DFT results

HSE06 gives Cu-site Au (Au(Cu)) in Li2CuRhO4 in P2/m (1/4 substitution) a DOS near EF (about ±0.4 eV) of 0.034 states/eV per atom, a spin polarization P close to the Fermi level of -89.15 %, a net spin magnetic moment per cell of 4 Bohr magnetons and a maximum spin magnetic moment on a single atom of 0.723 Bohr magnetons.
r2SCAN gives a neutral V-on-Mo antisite (next to 6 Te) in Mo2V2S5Te3 in P3m1 (36-atom cell) a DOS near EF (about ±0.4 eV) of 0.337 states/eV per atom, a spin polarization P close to the Fermi level of -16.03 %, a net spin magnetic moment per cell of 7.211 Bohr magnetons and a maximum spin magnetic moment on a single atom of 1.147 Bohr magnetons.
LDA gives Al substituting for Co in hcp Co in P63/mmc (1 in 36) a DOS near EF (about ±0.4 eV) of 1.176 states/eV per atom, a spin polarization P close to the Fermi level of -31.75 % and a maximum spin magnetic moment on a single atom of 1.574 Bohr magnetons.
HSE06 gives B-site P (P(B)) in AlB2 in P6/mmm (1/48 substitution) a DOS near EF (about ±0.4 eV) of 0.118 states/eV per atom.
r2SCAN predicts that Sn-site Pb (Pb(Sn)) in Ca5Sn2Sb in Fmmm (1/8 substitution) has a DOS near EF (about ±0.4 eV) of 0.287 states/eV per atom.
HSEsol gives Ca8BiSb5 in I-4 a DOS near EF (about ±0.4 eV) of 0.514 states/eV per atom.
r2SCAN gives Pd10CdNi in C2/m a DOS near EF (about ±0.4 eV) of 1.071 states/eV per atom, a spin polarization P close to the Fermi level of -30.16 %, an arithmetic mean of the Voigt and Reuss shear moduli of 53.20 GPa, a VRH Young's modulus of 144.6 GPa, a maximum spin magnetic moment on a single atom of 1.302 Bohr magnetons and a mixing energy relative to Pd5Ni and Pd5Cd in the C2/m structure of 2.598 meV per atom.
HISS gives Cu3Au-type PdCu3 a DOS near EF (about ±0.4 eV) of 0.226 states/eV per atom.
LDA gives YMnFeGe2 in F222 a DOS near EF (about ±0.4 eV) of 0.736 states/eV per atom, a spin polarization P close to the Fermi level of -27.92 % and a maximum spin magnetic moment on a single atom of 2.136 Bohr magnetons.
HSE06 gives a neutral Ti vacancy (next to 10 Si, 2 Ti and 2 W) in Ti3WGeSi7 in P2 (36-atom cell) a DOS near EF (about ±0.4 eV) of 0.261 states/eV per atom.
PBEsol predicts that Ta3Nb9Cr4 in Pm-3m has a DOS near EF (about ±0.4 eV) of 1.193 states/eV per atom and a mixing energy relative to Nb3Cr and Ta3Cr in the Fm-3m structure of 14.90 meV per atom.
PBEsol predicts that BaPdP in P213 has a DOS near EF (about ±0.4 eV) of 0.424 states/eV per atom.